When the band of the umbrella of CH3 bonded to N (mixed with the antisymmetric deformation of CH3 bonded to N; 7 modes per cell) at the reacting site after the step Hf(NMe2)4 → Hf(NMe2)3* + NMe2* on bare GaN(10-10) (1.0 nm² cell) is calculated with DFT-PBEsol (remark: the product may have lower forms), the intensity-weighted average harmonic wavenumber is 1362 1/cm.
When the band of the Si-O stretch of OH bonded to Si (mixed with the bend of OH bonded to Si; motion of the slab's own bonds; the lower in wavenumber of 2 such; one mode per cell) at the reacting site after the step Zr-O-H* + HfCl4 → Zr-O-HfCl3* + HCl (earlier: ZrCl4 binds at O-H and loses Cl as HCl, then H2O replaces the grafted group's Cl with OH, releasing HCl (three times)) on SiO₂(101) (α-cristobalite, 4.9 single silanols/nm²) (1.6 nm² cell) is calculated with rev-vdW-DF2 (remark: such values missed their lab check in r2SCAN+rVV10; the product may have lower forms), the harmonic vibrational wavenumber ν̃ is 889 1/cm.
We ran PBEsol at r2SCAN's lattice on a Hf-on-Al substitution adjacent to a Si-on-Al substitution in wurtzite AlN (charge 0, C1 symmetry, local vibrational mode: the only one, mostly of atoms other than the defect's Si, in a phonon gap) (remark: its lab check passed, but had no case like this) and found that its ω_harm is 589 1/cm.
We ran rev-vdW-DF2 on the band of the C-H stretch of CH3 bonded to N (the 2nd highest in wavenumber of 3 such; one mode per cell) at the reacting site after the step Ti(NMe2)4 → Ti(NMe2)3* + NMe2* on Ru(0001), with a quarter layer of O in hcp hollows (2×2) (1.0 nm² cell) (remark: such values missed their lab check in r2SCAN+rVV10; the product may have lower forms) and found that its harmonic vibrational wavenumber ν̃ is 2668 1/cm.
We ran r2SCAN+rVV10 on the band of the Si-N stretch of NH2 bonded to Si (mixed with the motion of the slab's own bonds; the higher in wavenumber of 2 such; 2 modes per cell) at the reacting site after the step N-H* + SiMe3(NMe2) → N-SiMe3* + HNMe2 on NH₂/NH-terminated amorphous Si₃N₄ (4.3 NH₂/nm², 4.3 NH/nm²) (1.2 nm² cell) (remark: such values missed their lab check in r2SCAN+rVV10; one small patch, and a learned potential made the glass; the product may have lower forms) and found that its intensity-weighted average harmonic wavenumber is 859 1/cm and its harmonic wavenumber after deuteration (H → D) is 818 1/cm.
We ran r2SCAN+rVV10 on the band of the bend of OH bonded to two Hf (the 4th highest in wavenumber of 6 such; one mode per cell) at the reacting site after the step O-H* + TaCl5 → O-TaCl4* + HCl on hydroxylated m-HfO₂(-111) surface (OH coverage: 2.3 nm⁻² terminal, 2.3 nm⁻² bridging) (1.3 nm² cell) (remark: such values missed their lab check in r2SCAN+rVV10; the product may have lower forms) and found that its harmonic vibrational wavenumber ν̃ is 878 1/cm and its harmonic wavenumber after deuteration (H → D) is 647 1/cm.
When the band of the Hf-Cl stretch of Cl bonded to Hf (mixed with the motion of the slab's own bonds; the lower in wavenumber of 2 such; 2 modes per cell) at the reacting site before the step HfCl3* → HfCl2* + Cl* (earlier: HfCl4 dissociates at its bond to Cl) on bare buckled-dimer Si(100)-p(2×2) surface (1.2 nm² cell) is calculated with DFT-PBEsol (remark: less sure, as it couples to atoms that were held), the intensity-weighted average harmonic wavenumber is 330 1/cm.
When the band of the skeletal bend at C bonded to three C and Ru (mixed with the skeletal bend at CH2 bonded to two C; the highest in wavenumber of 4 such; one mode per cell) at the reacting site after the step Ru(EtCp)2 → C14H17Ru* + H* (Ru(EtCp)2 dissociates at a C-H bond of an ethyl's CH3) on Ir(111) with 0.25 ML of O in fcc hollows, (2×2) (1.0 nm² cell) is calculated with r2SCAN+rVV10 (remark: such values missed their lab check in r2SCAN+rVV10; the product may have lower forms), the harmonic vibrational wavenumber ν̃ is 734 1/cm and the harmonic wavenumber after deuteration (H → D) is 648 1/cm.
When the band of the antisymmetric C-H stretch of CH3 bonded to Si (6 modes per cell) at the reacting site after the step SiMe3(NMe2) → SiMe3* + NMe2* on W(110) with 0.5 ML O in threefold hollows, (2×1) (1.1 nm² cell) is calculated with rev-vdW-DF2 (remark: such values missed their lab check in r2SCAN+rVV10; the product may have lower forms), the intensity-weighted average harmonic wavenumber is 3002 1/cm.
When the band of the Mo-O stretch of O bonded to Ga and Mo (the lower in wavenumber of 2 such; one mode per cell) at the reacting site after the step O-MoO2Cl* + H2O → O-MoO2(OH)* + HCl (earlier: MoO2Cl2 binds at O-H and loses Cl as HCl) on a-InGaZnO₄ with 6.9 surface OH sites per nm² (1.2 nm² cell) is calculated with r2SCAN+rVV10 (remark: such values missed their lab check in r2SCAN+rVV10; one small patch, and a learned potential made the glass; the product may have lower forms), the harmonic vibrational wavenumber ν̃ is 823 1/cm.
When the band of the antisymmetric N-C stretch of CH3 bonded to N (mixed with the rock of CH3 bonded to N; one mode per cell) at the reacting site after the step SiMe3(NMe2) → SiMe3* + NMe2* on bare Cu(100) (1.0 nm² cell) is calculated with r2SCAN+rVV10 (remark: such values missed their lab check in r2SCAN+rVV10; the product may have lower forms), the harmonic vibrational wavenumber ν̃ is 1132 1/cm.
We ran PBEsol at r2SCAN's lattice on N on O's site next to N on O's site in wurtzite ZnO (P63mc) (charge -1, Cs symmetry, local vibrational mode: the 3rd highest of 3) (remark: its lab check passed, but had no case like this; may lie within the host's longitudinal optical band) and found that its ω_harm is 589 1/cm.
When the band of the C-H stretch of CH3 bonded to N (the higher in wavenumber of 2 such; one mode per cell) at the reacting site after the step SiMe3(NMe2) → SiMe3* + NMe2* on Mo(110), with half a layer of O in threefold hollows (2×1) (1.1 nm² cell) is calculated with r2SCAN+rVV10 (remark: such values missed their lab check in r2SCAN+rVV10; the product may have lower forms), the harmonic vibrational wavenumber ν̃ is 2995 1/cm, the Morse estimate of the anharmonic vibrational wave number is 2836 1/cm and the harmonic wavenumber after deuteration (H → D) is 2186 1/cm.
We ran DFT-PBEsol on the band of the umbrella of CH3 bonded to N (3 modes per cell) at the reacting site after the step Si-H* + Hf(NEtMe)4 → Si-Hf(NEtMe)3* + HNEtMe on H-saturated Si₀.₅Ge₀.₅(100)-(2×1) with one H per dimerized surface atom (1.2 nm² cell) (remark: one random arrangement of the alloy; the product may have lower forms) and found that its intensity-weighted average harmonic wavenumber is 1372 1/cm.
When the band of the bend of CH bonded to two C and Hf (mixed with the C-C stretch of CH bonded to two C; C-C stretch of CH3 bonded to C; the 3rd highest in wavenumber of 8 such; one mode per cell) at the reacting site after the step O-H* + Hf(MeCp)2Me(OMe) → O-Hf(MeCp)2(OMe)* + CH4 on hydroxylated α-Al₂O₃(0001) slab bearing 15.3 bridging OH per square nanometer of surface (1.4 nm² cell) is calculated with rev-vdW-DF2 (remark: such values missed their lab check in r2SCAN+rVV10; the product may have lower forms), the harmonic vibrational wavenumber ν̃ is 1192 1/cm.
We ran r2SCAN+rVV10 on a gain peak (mostly the C-H stretch of CH3 bonded to N; the higher in wavenumber of 2 such) in the infrared difference spectrum (after less before, reacting groups only, field normal to the surface, 20 cm-1 line width) of the step SiMe3(NMe2) → SiMe3* + NMe2* on uncovered hexagonal La₂O₃(0001) (1.2 nm² cell) (remark: such values missed their lab check in r2SCAN+rVV10; the product may have lower forms) and found that its harmonic vibrational wavenumber ν̃ is 2991 1/cm.